Simulation summary

YSc15SnSi15O56 (space group R-3c) / DFT (r2SCAN) / cell volume per atom: 9.4 A^3/atom
HfZr₂Pd₃ intermetallic (space group P4mm, tetragonal) / DFT (r2SCAN) / cell volume per atom: 18.5 A^3/atom
Nb₂Ta₂C₃As₂ (space group R-3m, rhombohedral) / DFT (r2SCAN) / cell volume per atom: 13.6 A^3/atom
Sc₂ZnSe₄ spinel / DFT (r2SCAN) / cell volume per atom: 23.8 A^3/atom